Pb₆STe₅ [P3̄m1, No. 164] by optB86b-vdW (remark: doubtful: it includes the strain energy of another functional's geometry) → formation energy per atom -0.4 eV per atom